First-principles data

r2SCAN meta-GGA predicts that the (101) surface of DyScS3 (Pnma) has a surface energy of 0.78 J/m².
r2SCAN meta-GGA gives the (01-12) surface of CoGa (R-3, no. 148) a surface energy of 1.73 J/m².
r2SCAN meta-GGA gives the (11-21) surface of MgHfTeO6 (P312, no. 149) a surface energy of 1.68 J/m².
r2SCAN meta-GGA predicts that the (011) surface of TaNbFeOsSb2 (Pmm2, no. 25) (spin polarization neglected) (remark: may be polar) has a surface energy of 2.02 J/m².
r2SCAN meta-GGA predicts that the (112) surface of Cu2BeGeS4 (I-42m, no. 121) (remark: may be polar) has a surface energy of 0.55 J/m².
r2SCAN meta-GGA predicts that the (111) surface of Cu5HgSn2Te4Se4 (P-42m, no. 111) has a surface energy of 0.38 J/m².
r2SCAN meta-GGA predicts that the (101) surface of VB4 (Pnnm, no. 58) has a surface energy of 2.18 J/m².
r2SCAN+rVV10 gives the (10-10) surface of In2Te (P-3m1, no. 164) a surface energy of 0.40 J/m².
r2SCAN meta-GGA gives the (210) surface of Co3PtBe4 (P4/mmm, no. 123) a surface energy of 2.54 J/m².
r2SCAN meta-GGA gives the (2-1-12) surface of Sc12C5S7 (P-31m, no. 162) a surface energy of 1.45 J/m².
r2SCAN+rVV10 gives the (010) surface of V2WO8 (Cm) a surface energy of 0.94 J/m².
r2SCAN meta-GGA predicts that the (110) surface of AgMgF5 (P-1, no. 2) has a surface energy of 0.33 J/m².